DFT results

According to SOGGA, SnPtTa$_{4}$S$_{12}$ in P$\bar{1}$ (remark: doubtful: it includes the strain energy of another functional's geometry) has a ΔE$_{mix}$ vs. C2/m PtTa$_{2}$S$_{6}$ and C2/m SnTa$_{2}$S$_{6}$ of 3.389 meV atom⁻¹.